Within PBEsol ΔSCF on r2SCAN+rVV10 geometries, a surface Ir atom (bonded to 9 Ir, and to Al of the adsorbate; 1.3 Å below the adsorbate-free surface's top heavy atom) beside reacted AlMe2Cl (split into CH3AlCl (on Ir and O) and CH3 (on O)) on (2×2)-O_fcc/Ir(111) at θ_O = 0.25 (adsorbed at a surface density of 0.98 × 10¹⁴ per cm²) (remark: its lab check passed, but had no case like this; other products may be lower) is found to have an EB(Ir 4f7/2) (EF = 0, calibrated to one experimental line) of 60.43 eV and an Ir 4f7/2 chemical shift referenced to the substrate's own Ir 4f7/2 line of -0.38 eV.